formula	space group	functional	heat of formation [eV per atom]
Be16Si16BiAs31	C2	HSEsol	-0.28